First-principles data

SevenNet-l3i5 (machine-learned potential) run on LiSi2As3 (space group Imm2) finished: Hill shear modulus = 19.53 GPa, E_VRH = 52.77 GPa, Voigt-Reuss-Hill Poisson ratio ν_VRH = 0.351, longitudinal sound speed in the polycrystalline material = 4.857 km s⁻¹, speed of sound (shear waves, polycrystal) = 2.329 km s⁻¹, Debye temperature from elastic wave velocities = 277.7 K
MACE-MPA-0 (machine-learned potential) run on Nb-Fe-Zn compound Nb2FeZn3 (space group R-3m) finished: Hill shear modulus = 66.27 GPa, E_VRH = 171.8 GPa, single-crystal elastic constant C11 = 221.7 GPa, single-crystal elastic constant C12 = 109.6 GPa, single-crystal elastic constant C13 = 93.59 GPa, single-crystal elastic constant C33 = 229.1 GPa
PET-OMat-S (machine-learned potential) run on Cu-Ti compound Cu3Ti (space group Fm-3m) finished: Hill shear modulus = 37.48 GPa, E_VRH = 103.1 GPa, single-crystal elastic constant C11 = 228.2 GPa, single-crystal elastic constant C12 = 52.26 GPa, single-crystal elastic constant C13 = 131.8 GPa, single-crystal elastic constant C33 = 149.2 GPa
PBEsol run on Sn3Si5GeC3 (space group Cm) finished: Hill shear modulus = 64.60 GPa, E_VRH = 160.0 GPa, highest Gamma-point phonon wavenumber of the calculated cell = 709.7 1/cm, formation energy referenced to the R3m phases of SnGe2C and SnSi2C = 18.23 meV per atom, Voigt-Reuss-Hill Poisson ratio ν_VRH = 0.238, empirically estimated Vickers hardness = 9.755 GPa
MACE-MPA-0+D3(BJ) (machine-learned potential) run on CdMg4S2Se3 (space group R3m) finished: Hill shear modulus = 15.86 GPa, E_VRH = 43.28 GPa, single-crystal elastic constant C11 = 81.84 GPa, single-crystal elastic constant C12 = 43.30 GPa, single-crystal elastic constant C13 = 35.85 GPa, single-crystal elastic constant C33 = 84.37 GPa
SevenNet-l3i5 (machine-learned potential) run on Ta-Nb-Ir compound Ta2NbIr (space group P42/mmc) finished: Hill shear modulus = 39.24 GPa, E_VRH = 111.5 GPa, single-crystal elastic constant C11 = 304.2 GPa, single-crystal elastic constant C12 = 195.7 GPa, single-crystal elastic constant C13 = 191.5 GPa, single-crystal elastic constant C33 = 329.7 GPa
PBEsol run on Al3GaS3Se3 (space group R3) finished: Hill shear modulus = 43.14 GPa, E_VRH = 111.2 GPa, single-crystal elastic constant C11 = 152.7 GPa, single-crystal elastic constant C12 = 64.65 GPa, single-crystal elastic constant C13 = 50.23 GPa
PET-OMAD-S (machine-learned potential) run on silver vanadium telluride Ag3VTe4 (space group P-43m) finished: Hill shear modulus = 4.26 GPa, E_VRH = 11.60 GPa, single-crystal elastic constant C11 = 25.62 GPa, single-crystal elastic constant C12 = 8.19 GPa, single-crystal elastic constant C44 = 2.52 GPa, Voigt-Reuss-Hill Poisson ratio ν_VRH = 0.362
MACE-MPA-0 (machine-learned potential) run on Co-Au compound Co7Au (space group Fm-3m) finished: Hill shear modulus = 96.41 GPa, E_VRH = 247.5 GPa, single-crystal elastic constant C11 = 273.2 GPa, single-crystal elastic constant C12 = 149.5 GPa, single-crystal elastic constant C44 = 129.8 GPa, Voigt-Reuss-Hill Poisson ratio ν_VRH = 0.284
PET-MAD-S 1.6 (machine-learned potential) run on Mo6BGe2 (space group P-31m) finished: Hill shear modulus = 56.62 GPa, E_VRH = 150.1 GPa, single-crystal elastic constant C11 = 205.9 GPa, single-crystal elastic constant C12 = 61.46 GPa, single-crystal elastic constant C13 = 149.7 GPa, single-crystal elastic constant C33 = 267.2 GPa
PET-OMAD-S (machine-learned potential) run on calcium phosphide CaP4 (space group P21/c) finished: Hill shear modulus = 22.82 GPa, E_VRH = 59.43 GPa, Voigt-Reuss-Hill Poisson ratio ν_VRH = 0.302, longitudinal sound speed in the polycrystalline material = 5.761 km s⁻¹, speed of sound (shear waves, polycrystal) = 3.067 km s⁻¹, Debye temperature from elastic wave velocities = 361.7 K
PBEsol run on Ga5AlP3N3 (space group P3m1) finished: Hill shear modulus = 55.98 GPa, E_VRH = 143.8 GPa, single-crystal elastic constant C11 = 183.0 GPa, single-crystal elastic constant C12 = 70.04 GPa, single-crystal elastic constant C13 = 62.64 GPa, single-crystal elastic constant C33 = 250.2 GPa
MACE-MPA-0 (machine-learned potential) run on Ga2Al2BN5 (space group Imm2) finished: Hill shear modulus = 96.19 GPa, E_VRH = 249.3 GPa, Voigt-Reuss-Hill Poisson ratio ν_VRH = 0.296, empirically estimated Vickers hardness = 14.53 GPa, longitudinal sound speed in the polycrystalline material = 8.524 km s⁻¹, speed of sound (shear waves, polycrystal) = 4.590 km s⁻¹
SevenNet-0 (machine-learned potential) run on Sr2Ag2Se3 (space group C2/m) finished: Hill shear modulus = 14.70 GPa, E_VRH = 39.42 GPa, highest Gamma-point phonon wavenumber of the calculated cell = 153.8 1/cm, Voigt-Reuss-Hill Poisson ratio ν_VRH = 0.341, longitudinal sound speed in the polycrystalline material = 3.279 km s⁻¹, speed of sound (shear waves, polycrystal) = 1.612 km s⁻¹
r2SCAN run on cesium cadmium arsenide CsCd4As3 (space group P4/mmm) finished: Hill shear modulus = 16.62 GPa, E_VRH = 42.17 GPa, single-crystal elastic constant C11 = 75.00 GPa, single-crystal elastic constant C12 = 15.29 GPa, single-crystal elastic constant C13 = 15.92 GPa
PBEsol run on In2Ga3P2Sb3 (space group R3m) finished: Hill shear modulus = 28.31 GPa, E_VRH = 72.49 GPa, single-crystal elastic constant C11 = 94.53 GPa, single-crystal elastic constant C12 = 36.77 GPa, single-crystal elastic constant C13 = 30.44 GPa, single-crystal elastic constant C33 = 111.4 GPa
MACE-MPA-0 (machine-learned potential) run on hafnium ruthenium boride HfRu2B2 (space group I4/mmm) finished: Hill shear modulus = 66.89 GPa, E_VRH = 182.8 GPa, single-crystal elastic constant C11 = 266.4 GPa, single-crystal elastic constant C12 = 173.0 GPa, single-crystal elastic constant C13 = 228.7 GPa, single-crystal elastic constant C33 = 340.9 GPa
MACE-MPA-0 (machine-learned potential) run on barium cadmium oxide BaCdO2 (space group P3121) finished: Hill shear modulus = 14.65 GPa, E_VRH = 40.97 GPa, single-crystal elastic constant C11 = 94.83 GPa, single-crystal elastic constant C12 = 70.72 GPa, single-crystal elastic constant C13 = 47.96 GPa, single-crystal elastic constant C33 = 86.13 GPa
PET-OMat-S+D3(BJ) (machine-learned potential) run on Ba2SCl2 (space group P-3m1) finished: Hill shear modulus = 14.46 GPa, E_VRH = 38.04 GPa, single-crystal elastic constant C11 = 54.89 GPa, single-crystal elastic constant C12 = 30.60 GPa, single-crystal elastic constant C13 = 26.94 GPa, single-crystal elastic constant C33 = 38.50 GPa
MACE-MPA-0 (machine-learned potential) run on Nb3Fe3Ni3InGa2 (space group Imm2) finished: Hill shear modulus = 54.01 GPa, E_VRH = 147.4 GPa, highest Gamma-point phonon wavenumber of the calculated cell = 215.5 1/cm, formation energy referenced to the F-43m phases of NbFeNiGa and NbFeNiIn = 2.024 meV per atom, Voigt-Reuss-Hill Poisson ratio ν_VRH = 0.364, longitudinal sound speed in the polycrystalline material = 5.365 km s⁻¹
PET-MAD-S 1.6 (machine-learned potential) run on Mg2LaCdP3 (space group P63/mmc) finished: Hill shear modulus = 34.35 GPa, E_VRH = 86.28 GPa, single-crystal elastic constant C11 = 121.7 GPa, single-crystal elastic constant C12 = 44.26 GPa, single-crystal elastic constant C13 = 26.49 GPa, single-crystal elastic constant C33 = 98.75 GPa
PET-OMat-S (machine-learned potential) run on Pd3PtAu2In6 (space group Immm) finished: Hill shear modulus = 20.73 GPa, E_VRH = 58.12 GPa, highest Gamma-point phonon wavenumber of the calculated cell = 148.5 1/cm, formation energy referenced to the Fm-3m phases of PdPtIn2 and PdAuIn2 = 0.383 meV per atom, Voigt-Reuss-Hill Poisson ratio ν_VRH = 0.402, longitudinal sound speed in the polycrystalline material = 3.289 km s⁻¹
MACE-MPA-0 (machine-learned potential) run on MgZr3As (space group Pm-3m) finished: Hill shear modulus = 29.84 GPa, E_VRH = 79.65 GPa, single-crystal elastic constant C11 = 198.8 GPa, single-crystal elastic constant C12 = 20.93 GPa, single-crystal elastic constant C44 = 11.29 GPa, Voigt-Reuss-Hill Poisson ratio ν_VRH = 0.335
PBEsol run on In3Ga3As2Sb4 (space group P3m1) finished: Hill shear modulus = 25.64 GPa, E_VRH = 65.61 GPa, single-crystal elastic constant C11 = 86.48 GPa, single-crystal elastic constant C12 = 32.12 GPa, single-crystal elastic constant C13 = 27.72 GPa, single-crystal elastic constant C33 = 98.79 GPa